DFT results

## BaMg2O3 [Immm]
r2SCAN results
electron effective mass: 0.55 mₑ